Compound; Theory; Remark; Result
amorphous Hf54Zr46 oxynitride with 50% N; r2SCAN+rVV10; a learned potential made the glass; "harmonic vibrational heat capacity per unit mass at 500 K 0.357 J g⁻¹ K⁻¹; harmonic vibrational heat capacity per unit mass at 600 K 0.369 J g⁻¹ K⁻¹"
a-Zr0.5Ti0.33W0.17O2.17; r2SCAN+rVV10; a learned potential made the glass; "harmonic vibrational heat capacity per unit mass at 500 K 0.547 J g⁻¹ K⁻¹; harmonic vibrational heat capacity per unit mass at 600 K 0.567 J g⁻¹ K⁻¹"
a-Se0.54Ge0.38S0.08; r2SCAN+rVV10; a learned potential made the glass; "harmonic vibrational heat capacity per unit mass at 500 K 0.335 J g⁻¹ K⁻¹; harmonic vibrational heat capacity per unit mass at 600 K 0.337 J g⁻¹ K⁻¹"
amorphous hafnium silicon lanthanum oxynitride (Hf0.52Si0.32La0.16O1.396N0.349); r2SCAN+rVV10; a learned potential made the glass; "harmonic vibrational heat capacity per unit mass at 500 K 0.390 J g⁻¹ K⁻¹; harmonic vibrational heat capacity per unit mass at 600 K 0.406 J g⁻¹ K⁻¹"
a-Al0.6Ba0.4O1.3; r2SCAN+rVV10; a learned potential made the glass; "harmonic vibrational heat capacity per unit mass at 100 K 0.209 J g⁻¹ K⁻¹; harmonic vibrational heat capacity per unit mass at 150 K 0.293 J g⁻¹ K⁻¹; harmonic vibrational heat capacity per unit mass at 200 K 0.360 J g⁻¹ K⁻¹; harmonic vibrational heat capacity per unit mass at 250 K 0.413 J g⁻¹ K⁻¹; harmonic vibrational heat capacity per unit mass at 300 K 0.454 J g⁻¹ K⁻¹; harmonic vibrational heat capacity per unit mass at 400 K 0.510 J g⁻¹ K⁻¹"
a-Ge0.34Se0.3Te0.26As0.1; r2SCAN+rVV10; a learned potential made the glass; "harmonic vibrational heat capacity per unit mass at 500 K 0.275 J g⁻¹ K⁻¹; harmonic vibrational heat capacity per unit mass at 600 K 0.277 J g⁻¹ K⁻¹"
amorphous Ta16Zr15La5Te64 oxide; r2SCAN+rVV10; a learned potential made the glass; "harmonic vibrational heat capacity per unit mass at 100 K 0.171 J g⁻¹ K⁻¹; harmonic vibrational heat capacity per unit mass at 150 K 0.241 J g⁻¹ K⁻¹; harmonic vibrational heat capacity per unit mass at 200 K 0.292 J g⁻¹ K⁻¹; harmonic vibrational heat capacity per unit mass at 250 K 0.331 J g⁻¹ K⁻¹; harmonic vibrational heat capacity per unit mass at 300 K 0.359 J g⁻¹ K⁻¹; harmonic vibrational heat capacity per unit mass at 400 K 0.396 J g⁻¹ K⁻¹"
amorphous Ge22In17Te61; r2SCAN+rVV10; a learned potential made the glass; "harmonic vibrational heat capacity per unit mass at 100 K 0.178 J g⁻¹ K⁻¹; harmonic vibrational heat capacity per unit mass at 150 K 0.199 J g⁻¹ K⁻¹; harmonic vibrational heat capacity per unit mass at 200 K 0.207 J g⁻¹ K⁻¹; harmonic vibrational heat capacity per unit mass at 250 K 0.212 J g⁻¹ K⁻¹; harmonic vibrational heat capacity per unit mass at 300 K 0.214 J g⁻¹ K⁻¹; harmonic vibrational heat capacity per unit mass at 400 K 0.217 J g⁻¹ K⁻¹"
a-S0.67Si0.33; r2SCAN+rVV10; a learned potential made the glass; "harmonic vibrational heat capacity per unit mass at 500 K 0.747 J g⁻¹ K⁻¹; harmonic vibrational heat capacity per unit mass at 600 K 0.766 J g⁻¹ K⁻¹"
a-Ge0.48Se0.32Te0.2; r2SCAN+rVV10; a learned potential made the glass; "harmonic vibrational heat capacity per unit mass at 100 K 0.213 J g⁻¹ K⁻¹; harmonic vibrational heat capacity per unit mass at 150 K 0.249 J g⁻¹ K⁻¹; harmonic vibrational heat capacity per unit mass at 200 K 0.266 J g⁻¹ K⁻¹; harmonic vibrational heat capacity per unit mass at 250 K 0.274 J g⁻¹ K⁻¹; harmonic vibrational heat capacity per unit mass at 300 K 0.279 J g⁻¹ K⁻¹; harmonic vibrational heat capacity per unit mass at 400 K 0.284 J g⁻¹ K⁻¹"
a-SiTiOx (Si:Ti = 91:9); r2SCAN+rVV10; a learned potential made the glass; "harmonic vibrational heat capacity per unit mass at 500 K 0.951 J g⁻¹ K⁻¹; harmonic vibrational heat capacity per unit mass at 600 K 1.01 J g⁻¹ K⁻¹"
a-SiBCH (atomic ratio Si:B:C:H = 35:11:46:8, 2.698 g/cc); r2SCAN+rVV10; a learned potential made the glass; "harmonic vibrational heat capacity per unit mass at 500 K 1.12 J g⁻¹ K⁻¹; harmonic vibrational heat capacity per unit mass at 600 K 1.21 J g⁻¹ K⁻¹"